* Al(N(CH3)2)3 adsorbed on Al-terminated θ-CuAl2(001): r2SCAN+rVV10//rev-vdW-DF2 (remark: the same calculation in rev-vdW-DF2 missed its lab check) chemisorption or physisorption energy (negative if bound) -2.92 eV, formation energy referenced to solid Al and gas-phase CH4, NH3 and H2 2.80 eV
* Ir(211) with adsorbed SiO: r2SCAN+rVV10//rev-vdW-DF2 (remark: the same calculation in rev-vdW-DF2 missed its lab check) chemisorption or physisorption energy (negative if bound) -4.70 eV, formation energy relative to H2O(g), SiH4(g) and H2(g) -2.95 eV